A Ni atom (in C8H18N2Ni; bonded to H and 2 N, and to 2 Si of the surface) of the adsorbed product of the step Si-H* + Ni(iPr-amd)2 → Si-Ni(iPr-amd)* + HiPr-amd (iPr-amd = N,N'-diisopropylacetamidinato) on Si(100)-(2×1), with one H on each dimer atom (coverage 0.85 per nm²) was studied in r2SCAN ΔSCF on r2SCAN+rVV10 geometries (remark: not checked against measurements; the product may have lower forms; less sure for a transition metal in a compound), where its Ni 2p3/2 chemical shift referenced to the nickel atom bonded to 4 C in the free Ni(CO)4 molecule equals -4.01 eV, its ΔBE_initial(Ni 2p3/2) vs. Ni bonded to 4 C in Ni(CO)4(g) equals -2.20 eV and its Ni 2p3/2 core-level shift minus its initial-state part, relative to Ni bonded to 4 C in gas-phase Ni(CO)4 equals -1.81 eV. A surface Ni atom (bonded to H and 4 Si, and to Si of the adsorbate; 0.2 Å above the adsorbate-free surface's top heavy atom) beside intact adsorbed SiH3(NEt2) on clean NiSi(010) surface (indexed in Pnma with b as the shortest axis) (adsorbed at a surface density of 0.89 × 10¹⁴ per cm²) was studied in RPBE ΔSCF on r2SCAN+rVV10 geometries (remark: its lab check passed, but had no case like this; the thin slab distorts; the surface is metastable, as it has a lower form), where its Ni 2p3/2 binding energy shift relative to the substrate peak equals 0.02 eV. Within RPBE ΔSCF on r2SCAN+rVV10 geometries, a surface Ni atom (bonded to 9 Ni, and to 2 C and Mo of the adsorbate; 0.1 Å above the adsorbate-free surface's top heavy atom) beside reacted Mo(CO)6 (split into C5MoO5 (on Ni) and CO (on Ni)) on bare Ni(111) (coverage 1.20 per nm²) (remark: its lab check passed, but had no case like this; other products may be lower; about the mean of a spin-split line) is found to have a Ni 2p3/2 binding energy shift relative to the substrate peak of 0.08 eV. A Ni atom (in C3NiO3; bonded to 3 C, and to O of the surface) of the adsorbed product of the step Ni(CO)4 → Ni(CO)3* + CO on (101) face of alpha-cristobalite SiO2 carrying 4.9 hydroxyls per square nanometre as single silanols (adsorbed at a surface density of 0.61 × 10¹⁴ per cm²) was studied in r2SCAN ΔSCF on r2SCAN+rVV10 geometries (remark: not checked against measurements; the product may have lower forms; less sure for a transition metal in a compound), where its Ni 2p3/2 chemical shift referenced to the nickel atom bonded to 4 C in the free Ni(CO)4 molecule equals -1.63 eV, its ΔBE_initial(Ni 2p3/2) vs. Ni bonded to 4 C in Ni(CO)4(g) equals -1.16 eV and its Ni 2p3/2 core-level shift minus its initial-state part, relative to Ni bonded to 4 C in gas-phase Ni(CO)4 equals -0.47 eV.